[r2SCAN+rVV10] ZrS2 on ZrSe2: Eb = 13.7 meV/Å^2, vertical distance between the layers = 3.34 Å, dipole-induced potential step at the interface = 0.0132 eV
[r2SCAN+rVV10 with HSE06 band edges] TiO₂(110) (P4₂/mnm)/cubic Si(111) junction: valence band step from Si to TiO₂ = -2.83 eV, conduction band step from Si to TiO₂ = -0.573 eV [expt.: the interface of Si with TiO2 (amorphous): conduction band offset = 0.1 eV (TiO2's edge is the higher, film); the interface of Si with TiO2 (anatase): valence band offset = 1 eV (Si's edge is the higher, film, amorphous interfacial layer present, temperature-dependent leakage current)]
[r2SCAN+rVV10] ScCuSn [P6₃mc]: shear modulus μ = 64 GPa, elastic modulus = 157 GPa
[r2SCAN+rVV10] cubic SrF₂(110) on tetragonal Cu₂CdSnS₄(001), lattice match 2: ideal work of separation (W_sep) = 0.447 J m⁻², closest atomic contact across the interface = 2.09 Å, interfacial dipole shift = -1.35 eV
[r2SCAN+rVV10 with HSE06 band edges] I41/amd TiO2(101) on P-31m BaSb2O6(10-11): valence band step from BaSb₂O₆ to TiO₂ = 0.778 eV, conduction band step from BaSb₂O₆ to TiO₂ = -0.495 eV
[r2SCAN+rVV10 with HSE06 band edges] orthorhombic SnS(100)/cubic Si(111) junction: valence band step from Si to SnS = -0.287 eV, conduction band step from Si to SnS = -0.174 eV
[r2SCAN+rVV10 with HSE06 band edges] cubic ZnSe(110)/hexagonal WSe₂(0001) junction: valence band step from WSe₂ to ZnSe = -0.975 eV, conduction band step from WSe₂ to ZnSe = -0.0489 eV
[r2SCAN with HSE06 band edges] Rh₂Si/InAs(001) metal-semiconductor junction (remark: this method failed a lab check: a barrier's change between two contacts on one III–V crystal; this method failed a lab check: a barrier's change between two nitrides or other such compounds on Si or Ge): n-SBH = -0.265 eV, p-SBH = 0.514 eV